Calculated properties

Task: estimate the WC result for InPbSb [P6₃mc] (remark: without LO-TO splitting).
Answer: highest phonon wavenumber at q = 0 (without LO–TO splitting) 121 cm^-1